First-principles data

According to r²SCAN, MgZr3Pd4 (Im-3m) has a magnetic moment of 0.00 μB/atom. At the r²SCAN level, Ni1 Pd1 Te1 (No. 62) shows a magnetic moment of 0.00 μB/atom. According to r2SCAN+U, Mn1 O6 Os2 (No. 149) has a magnetic moment of 0.53 μB/atom. At the r²SCAN level, Er1 F1 O1 (No. 129) (remark: 4f moments left out) shows a magnetic moment of 0.00 μB/atom. According to r²SCAN, Al1 H2 Na1 (No. 63) has a magnetic moment of 0.00 μB/atom. At the r2SCAN+rVV10 level, Mn1 Se1 (No. 164) shows a magnetic moment of 0.00 μB/atom. According to r²SCAN, Ce1 Cs2 O3 (No. 36) has a magnetic moment of 0.00 μB/atom. According to r²SCAN, KRuO3 (R-3) has a magnetic moment of 0.00 μB/atom. According to r²SCAN, Al2 Cs3 F9 (No. 166) has a magnetic moment of 0.00 μB/atom. According to r²SCAN, MnTaN2 (Cmcm) has a magnetic moment of 0.00 μB/atom. According to GGA-PBE, Ba1 N2 Si1 (No. 64) has a magnetic moment of 0.00 μB/atom. According to r²SCAN, Ba2 Cs1 In1 O9 Pa2 (No. 156) has a magnetic moment of 0.00 μB/atom. According to r²SCAN, As4 Gd3 Zr1 (No. 221) has a magnetic moment of 0.00 μB/atom. According to r2SCAN+U, Cs5Co2O6(O2) (C2/m) has a magnetic moment of 0.00 μB/atom. According to GGA-PBE, Ce1 N4 Ti2 (No. 63) has a magnetic moment of 0.00 μB/atom. At the r²SCAN level, K3 S4 Ta1 (No. 217) shows a magnetic moment of 0.00 μB/atom. According to GGA-PBE, spinel CuCo2S4 has a magnetic moment of 0.00 μB/atom. According to r²SCAN, Fe2GaGeN4 (I-4) has a magnetic moment of 0.11 μB/atom. According to r2SCAN+rVV10, K2HgSnTe4 (I-42m) has a magnetic moment of 0.00 μB/atom. At the r2SCAN+U level, Cr1 F1 Fe1 O4 (No. 15) shows a magnetic moment of 0.00 μB/atom. At the r2SCAN+rVV10 level, Cs2RbTlBr6 (Fm-3m) shows a magnetic moment of 0.00 μB/atom. At the r²SCAN level, Ba1 Cu1 Mn1 P2 (No. 119) shows a magnetic moment of 0.80 μB/atom. At the r²SCAN level, Ga3 Ta1 Zn5 (No. 63) shows a magnetic moment of 0.00 μB/atom. At the r²SCAN level, Cu1 Mg2 Mn3 O8 (No. 8) shows a magnetic moment of 0.71 μB/atom. At the GGA-PBE level, Mn4 Os2 Si3 Ti3 (No. 44) shows a magnetic moment of 0.32 μB/atom. At the r²SCAN level, B10 C3 Gd2 Hf5 (No. 65) shows a magnetic moment of 0.67 μB/atom. At the HSEsol level, P2 Rb2 S6 (No. 71) shows a magnetic moment of 0.00 μB/atom. According to GGA-PBE, C3 V4 (No. 166) has a magnetic moment of 0.00 μB/atom. According to HSEsol, Bi1 Ca1 Cs1 (No. 62) has a magnetic moment of 0.00 μB/atom. According to r²SCAN, Br6 Ru1 Tl2 (No. 12) has a magnetic moment of 0.00 μB/atom. At the GGA-PBE level, FeCrO3 (R-3) shows a magnetic moment of 0.40 μB/atom. According to r²SCAN, K1 Na1 Se1 (No. 62) has a magnetic moment of 0.00 μB/atom.